| formula | system | functional | remark | energy relative to H on the surface [eV] |
|---|---|---|---|---|
| atomic hydrogen incorporated interstitially just below the Al-terminated (100) facet of NiAl | the most weakly bound atom of an adsorbed layer of 10.6 H atoms/nm² (7 per cell), with the others left on the surface, most stable site 2.15 to 4.3 Å deep | rev-vdW-DF2 | this method missed its lab check on pure metals | 0.87 |
| subsurface interstitial H under the TiN(100) surface | 1.4 H atoms/nm², most stable site 2.15 to 4.3 Å deep | rev-vdW-DF2 | this method missed its lab check on pure metals; reference state: run without spin, though it may be magnetic | 2.03 |